Calculated properties

[rev-vdW-DF2//r2SCAN+rVV10] HfF4 on CH3-passivated amorphous SiO2 with 4.1 Si-bound CH3 groups per square nanometre, coverage 0.69 × 10¹⁴ cm⁻², molecular state (remark: not checked against measurements; one small patch, and a learned potential made the glass): adsorption energy (negative if bound) = -0.72 eV